LaCu4Al [Cmmm]
functional: DFT (r2SCAN)
total magnetic moment per atom: 0.00 μB/atom

VSbO5 [P21/m]
functional: r²SCAN+rVV10
total magnetic moment per atom: 0.00 μB/atom

Nd2MgCu2 [P4/mbm]
functional: DFT (r2SCAN)
remark: 4f moments left out
total magnetic moment per atom: 0.00 μB/atom

orthorhombic KCuO$_{2}$ [Pnma]
functional: r²SCAN+U
total magnetic moment per atom: 0.00 μB/atom

monoclinic Cu$_{2}$Mg$_{13}$O$_{16}$ [C2/m]
functional: r²SCAN+U+rVV10
total magnetic moment per atom: 0.00 μB/atom

monoclinic Cu$_{7}$HgW$_{8}$O$_{32}$ [C2]
functional: r²SCAN+U
total magnetic moment per atom: 0.02 μB/atom

LiAlSiC2 [P21/c]
functional: DFT (r2SCAN)
total magnetic moment per atom: 0.00 μB/atom

tetragonal SrZr$_{4}$Tc$_{3}$Bi [P4/nmm]
functional: DFT (r2SCAN)
total magnetic moment per atom: 0.00 μB/atom

Ba2Nb2O7 [Cmc21]
functional: DFT (PBEsol)
total magnetic moment per atom: 0.00 μB/atom

monoclinic Ta$_{7}$V$_{7}$WPoO$_{40}$ [Cm]
functional: r²SCANh
total magnetic moment per atom: 0.00 μB/atom

cubic Li$_{2}$Cu$_{3}$F$_{8}$ [P4$_{3}$32]
functional: r²SCAN+U
remark: the magnetic order is undecided
total magnetic moment per atom: 0.23 μB/atom

Sc2Os3Al [P63/mmc]
functional: DFT (r2SCAN)
total magnetic moment per atom: 0.00 μB/atom

rhombohedral PrSmAl$_{2}$O$_{6}$ [R32]
functional: DFT (r2SCAN)
remark: 4f moments left out
total magnetic moment per atom: 0.00 μB/atom

tetragonal ZrCu$_{4}$Si$_{2}$ [P4$_{2}$/mnm]
functional: DFT (r2SCAN)
total magnetic moment per atom: 0.00 μB/atom

Mn2FeGa3 [P4/mmm]
functional: DFT (r2SCAN)
total magnetic moment per atom: 0.00 μB/atom

tetragonal RhIrP [P4/nmm]
functional: DFT (r2SCAN)
total magnetic moment per atom: 0.00 μB/atom